DFT results

Q: What does r²SCAN+rVV10 give for the reaction O-H* + HfCp(NMe2)3 → O-Hf(C5H5)(NMe2)2* + HNMe2 (HfCp(NMe2)3 = (cyclopentadienyl)tris(dimethylamido)hafnium) at a full inhibitor layer of 1,2,4-triazole (bound by triazole + OH* → C2H2N3* + H2O; 3.4 per nm²) on a-SiO2 (4.1 OH/nm²) (surface cell area 1.45 nm²) (remark: not checked against measurements; a spectator ligand has slipped on or left its metal; one patch of a glass that a learned potential made; the slab has a lower form)?
A: The reaction energy from the separated reactants to the adsorbed products is 0.16 eV.

Task: estimate the rev-vdW-DF2 result for the decomposition of surface-bound Ir(CH2CHCHCH2) to surface-bound Ir(CH2CHCCH2) and hydrogen adatom on Ir(211) (remark: this method puts whole depositions too far uphill).
Answer: ΔE_rxn (species adsorbed separately) 0.11 eV

Q: What does rev-vdW-DF2 give for the reaction CCO* → CO* + C* on Rh(111) (remark: not checked against measurements)?
A: The ΔE_rxn (species adsorbed separately) is -0.75 eV.

Task: estimate the optB88-vdW//rev-vdW-DF2 result for the reaction CHCHCHCHC* → CHCHC* + C2H2* on Mo(321) (remark: not checked against measurements).
Answer: ΔE_rxn (species adsorbed separately) -0.61 eV